Calculated properties

Q: What does r2SCAN shifted to the HSE06 gap give for the potassium thorium rhenium nitride KThReN4 [P2_1/m]?
A: The n(0) is 2.19, the electronic dielectric constant is 4.79, the n(589 nm) is 2.30, the long-wavelength refractive-index anisotropy is 0.317, the Δn(589 nm) is 0.387 and the Abbe number is 14.

Task: estimate the r2SCAN shifted to the HSE06 gap result for BiSnTaO6 [P-31c].
Answer: n(0) 2.19, electronic dielectric constant 4.80, n(589 nm) 2.27, long-wavelength refractive-index anisotropy 0.048, Δn(589 nm) 0.044 and Abbe number 22

Q: What does r2SCAN+rVV10 shifted to the HSE06 gap give for the cesium calcium terbium bromide CsCaTbBr6 [P-31c]?
A: The n(0) is 1.70, the electronic dielectric constant is 2.89, the n(589 nm) is 1.73, the long-wavelength refractive-index anisotropy is 0.002, the Δn(589 nm) is 0.002 and the Abbe number is 33.

Task: estimate the r2SCAN+rVV10 shifted to the HSE06 gap result for Cl2TaTe2 [C2/m].
Answer: n(0) 3.23, electronic dielectric constant 10.5, n(589 nm) 3.33, long-wavelength refractive-index anisotropy 0.955, Δn(589 nm) 0.900 and direct-transition absorption onset at α = 1 × 10⁴ cm⁻¹ 0.61 eV

Q: What does r2SCAN shifted to the HSE06 gap give for the calcium mercury fluoride CaHg3F8 [Pm-3m]?
A: The n(0) is 1.69, the electronic dielectric constant is 2.85, the n(589 nm) is 1.71, the Abbe number is 39, the direct-transition absorption onset at α = 1 × 10⁴ cm⁻¹ is 4.66 eV and the calculated absorption onset energy minus bandgap is 0.95 eV.

Q: What does r2SCAN shifted to the HSE06 gap give for Na2S5SiTi [Cmc2_1]?
A: The n(0) is 2.36, the electronic dielectric constant is 5.57, the n(589 nm) is 2.57, the long-wavelength refractive-index anisotropy is 0.153, the Δn(589 nm) is 0.271 and the direct-transition absorption onset at α = 1 × 10⁴ cm⁻¹ is 2.45 eV.

Q: What does r2SCAN shifted to the HSE06 gap give for the bismuth magnesium ruthenium oxide Bi2MgRuO6 [P2_1/c]?
A: The n(0) is 2.55, the electronic dielectric constant is 6.50, the n(589 nm) is 2.94, the long-wavelength refractive-index anisotropy is 0.064, the Δn(589 nm) is 0.191 and the direct-transition absorption onset at α = 1 × 10⁴ cm⁻¹ is 2.21 eV.

Q: What does r2SCAN+rVV10 shifted to the HSE06 gap give for C9H8BrN3O [P-1]?
A: The n(0) is 1.83, the electronic dielectric constant is 3.36, the n(589 nm) is 1.89, the long-wavelength refractive-index anisotropy is 0.593, the Δn(589 nm) is 0.677 and the Abbe number is 19.